{"formula": "Pb5S2Se3", "sg": "I4/mmm", "xc": "CAM-B3LYP+SOC", "calculated band gap [eV]": 2.39}
{"formula": "anhydrite (CaSO4)", "sg": "Cmcm, #63", "case": "+1.6% axial strain in the [100] direction", "xc": "rVV10", "calculated band gap [eV]": 5.91}
{"formula": "AuCu2Sn", "sg": "Amm2, #38", "xc": "DFT (r2SCAN)", "calculated band gap [eV]": 0.00}
{"formula": "AgIn", "sg": "Pmma", "xc": "hybrid DFT (HSE06)", "calculated band gap [eV]": 0.00}
{"formula": "TiMoRu3Co3", "sg": "P4mm, #99", "xc": "rVV10", "calculated band gap [eV]": 0.00}
{"formula": "BaCa3Se4", "sg": "P4/mmm", "case": "at 2 GPa", "xc": "SG4", "calculated band gap [eV]": 1.63}
{"formula": "In2Al2PSb3", "sg": "P3m1, #156", "case": "cell parameters taken from In2Ga2PSb3", "xc": "hybrid DFT (HSE06)", "calculated band gap [eV]": 0.26}
{"formula": "Hf2TaN3", "sg": "Immm, #71", "xc": "HSE03+SOC", "calculated band gap [eV]": 0.00}
{"formula": "Zn2LaInSi", "sg": "I4mm, #107", "xc": "DFT (PBEsol)", "calculated band gap [eV]": 0.00}
{"formula": "RhCu", "sg": "P4mm, #99", "xc": "hybrid DFT (HSE06)", "calculated band gap [eV]": 0.00}
{"formula": "HfH2S2", "sg": "C2/m", "xc": "GW (G0W0 from PBEsol)", "calculated band gap [eV]": 2.46}
{"formula": "Ca2CdO3", "sg": "Immm", "xc": "hybrid DFT (HSE06)", "calculated band gap [eV]": 2.15}
{"formula": "K2TlPO4", "sg": "I-42m, #121", "xc": "hybrid DFT (HSE06)", "calculated band gap [eV]": 4.74}
{"formula": "Mg3CdZn4Se8", "sg": "P3m1, #156", "xc": "DD-r2SCANH", "calculated band gap [eV]": 2.68}
{"formula": "Zr4C2SSe", "sg": "P-6m2", "xc": "hybrid DFT (HSE06)", "calculated band gap [eV]": 0.00}
{"formula": "K4GaI5", "sg": "I4, #79", "xc": "hybrid DFT (HSE06)", "calculated band gap [eV]": 3.68}